With HSE, we obtain for Cu$_2$AsSe$_2$S [Cmc2$_1$] (remark: doubtful: it includes the strain energy of another functional's geometry) an energy of formation of -0.17 eV/atom.

Calculations on Nb$_2$TiSiGe$_5$ [C2] with r2SCAN+SOC yield an energy of formation of -0.38 eV/atom.